DFT results

We ran DFT-PBEsol on polar orthorhombic (Pca21) ZrO2 with Gd on 6.25% of the cation sites and compensating vacancies on 1.56% of the O sites ((111) film at +2% biaxial strain, one quasi-random Zr30Gd2O63 cell, uniform polarization reversal with the polar and spacer layers swapping roles) (remark: not checked against measurements) and found that its switching barrier is 9.6 meV per formula unit, its energy of the reversed state relative to the start, with the dopants left in place is -4.1 meV per formula unit and its spontaneous polarization (half the charge switched along c) is 42.2 μC/cm².